rev-vdW-DF2 gives SiH$_3$N(CH$_3$)$_2$* on TaSi$_2$(10$\bar{1}$2) (Si-terminated) with 7.9 Cl per nm² pre-adsorbed (surface cell area 1.53 nm²) (remark: the surface itself rearranges; the layer rearranges into a higher form than its reference, and a lower one may exist; an adsorbed state may be short-lived; it may split as it lands; the layer has a lower arrangement that the search missed; may include a further rebuilding of the surface) a maximum Si-H bond length within the adsorbate of 1.82 Å.